Simulation summary

Compound; Space group; System; Theory; Remark; Result; measured
wurtzite gallium nitride; -; substitutional germanium impurity at the nitrogen site, charge 0, spin 1/2, about C1 symmetry, nucleus: Ga with 3 N at 1.93 to 1.96 Å and 1 Ge at 2.26 Å, 2.26 Å from the atom with the most spin; HSE06; the isotropic part lacks core polarization; "principal ⁶⁹Ga hyperfine value (smallest in size) 15.8 MHz; principal ⁶⁹Ga hyperfine value (middle in size) 16.3 MHz; principal ⁶⁹Ga hyperfine value (largest in size) 62.7 MHz"; -
SnS-structured monolayer GeSe; -; +4% uniaxial armchair strain, no in-plane Poisson relaxation, optimization started from the polar phase; r2SCAN+rVV10; not checked against measurements; "shortest Ge-Se distance (Ge with 5 neighbors) 2.53 Å; longest Ge-Se distance (Ge with 5 neighbors) 3.61 Å"; -
amorphous In-Ga-Zn oxide (In:Ga:Zn = 1:3:6); -; "O atom (of a hydroxyl; neighbours Ga at 1.85 Å (which has 5 O), Ga at 2.04 Å (5 O); H at 0.982 Å; 0.98 Å from the defect) at interstitial H (charge +1; as a hydroxyl; nearest metals Zn at 2.4 Å, Ga at 2.4 Å, Ga at 2.5 Å, Ga at 2.5 Å and Zn at 2.6 Å)"; LAK on r2SCAN geometries; "such values missed their lab check; a learned potential made the glass; includes a lasting rearrangement of the glass"; "quadrupole coupling C_Q of ¹⁷O 6.46 MHz; field-gradient asymmetry η 0.70"; -
gaseous Pt(PF3)4; -; 10 Pa in 100 Pa N2; unimolecular rate theory on ωB97M-V//PBE0-D3(BJ); this method missed its lab check on main-group rates; "log10 of an upper bound on the total one-step unimolecular decomposition rate in s⁻¹ (100 °C) 4.9; log10 of an upper bound on the total one-step unimolecular decomposition rate in s⁻¹ (200 °C) 6.3; log10 of an upper bound on the total one-step unimolecular decomposition rate in s⁻¹ (300 °C) 6.7; log10 of an upper bound on the total one-step unimolecular decomposition rate in s⁻¹ (400 °C) 6.8"; -
amorphous SiO2 with 4.1 OH/nm²; -; "bis(ethylcyclopentadienyl)ruthenium adsorbed on a full inhibitor layer of methanesulfonic acid (bound by MeSO3H + OH* → CH3SO3* + H2O; 3.4 per nm²), less one molecule per cell,, 1.45 nm² slab cell, gas phase at 10 Pa"; transition-state theory on r2SCAN+rVV10; "not checked against measurements; one patch of a glass that a learned potential made; the slab has a lower form; with estimated vibrations"; log10 of the equilibrium fractional coverage by the intact molecule, ignoring reactions (250 °C) -6.8; -
polar Pca2₁ Hf0.5Zr0.5O2 with cation-site fractions of 12.5% Lu and 12.5% Nb; -; zero external stress, single Hf12Zr12Lu4Nb4O64 SQS cell, concerted ferroelectric switching via tetragonal geometry; r2SCAN+rVV10; not checked against measurements; "switching barrier 44.2 meV per formula unit; energy of the reversed state relative to the start, with the dopants left in place -2.9 meV per formula unit; spontaneous polarization (half the charge switched along c) 54.2 μC/cm²"; -
(101) symmetric tilt grain boundary about the [010] axis in θ-CuAl2, with P replacing Cu; -; boundary loaded with 1.08 solute atoms per nm²; r²SCAN; "not checked against measurements; a lower structure of the clean boundary exists; the solute's site lies off the boundary plane"; segregation energy from the same sort of site in bulk CuAl2 (negative if bound) (most stable site) -0.01 eV; -
wurtzite AlN; P63mc; Fe on Al's site, in its lowest form at each charge; r²SCAN; not checked against measurements; "transition level above valence band (0/-1) 3.10 eV; pressure coefficient of the transition level's height above the valence band (0/-1) 12 meV/GPa; pressure coefficient of the transition level's depth below the conduction band (0/-1) 30 meV/GPa"; AlN (P63mc): defect level above the valence band 3 eV (polycrystal, for Fe, acceptor, (-/0) transition, photoluminescence excitation spectroscopy)
Cu4RbS3; P4/mmm, no. 123; r2SCAN-relaxed structure; PBEsol; -; mean Fermi velocity 2.80 ×10⁵ m/s; -
single Cl atom on freestanding pristine hexagonal 2L-SiO2; -; -; r2SCAN+rVV10; the atom probably desorbs more easily than it passes; zero-point correction to the barrier to pass through the sheet from where it lands 0.02 eV; -
Rh(CH2CHCH2)2(CH2CHCH)* → Rh(CH2CHCH2)2* + CH2CHCH* step on Si-terminated RhSi(011), MnP prototype, with b < a < c; -; -; harmonic transition-state theory on rev-vdW-DF2; "this method missed its lab check on barriers; the saddle has no imaginary mode on a rigid slab; the barrier may be too low, as DFT didn't follow the whole path"; "log10 of the forward rate constant in s⁻¹ (200 °C) 5.5; log10 of the forward rate constant in s⁻¹ (300 °C) 6.9; log10 of the forward rate constant in s⁻¹ (400 °C) 7.9; log10 of the backward rate constant in s⁻¹ (300 °C, per site at unit coverages) 0.2"; -
tetragonal (P42/nmc) Hf0.5Zr0.5O2:Ca with Ca at a cation-site fraction of 6.25% and compensating V_O at an O-site fraction of 3.12%; -; on a (111) polar-phase template at +2% epitaxial strain, in its own energetically favored orientation, one Hf15Zr15Ca2O62 quasirandom configuration; r²SCAN; "not checked against measurements; the tetragonal cell is distorted, and is tetragonal only on average"; mean optical permittivity 4.73; -